## amorphous SiO2 with 4.1 OH per nm², band of the Si-O stretch of OH bonded to Si (mixed with the bend of OH bonded to Si; motion of the slab's own bonds; the higher in wavenumber of 2 such; 2 modes per cell) at the reacting site before the step O-H* + (O)2MoCl3* → (O)3MoCl2* + HCl (earlier: MoCl5 binds at O-H and loses Cl as HCl, then the grafted group loses Cl as HCl to another O-H), 1.5 nm² cell
r2SCAN+rVV10 results
remark: one small patch, and a learned potential made the glass
mean length of the stretching bonds: 1.629 Å